When GaAlN2 (I-42d) (wavelength: 193, thickness: 2000, diameter: 80, bias: 5, gap: HSE06, bands: semilocal) is calculated with HSE06, with r2SCAN's spin-orbit correction, the calculated photodiode band gap is 4.23 eV.
When rhombohedral InSn₂Sb (No. 160) is calculated with r2SCAN, with independent particles, the film extinction coefficient at 365 nm is 2.91 and the film refractive index at 365 nm is 3.36.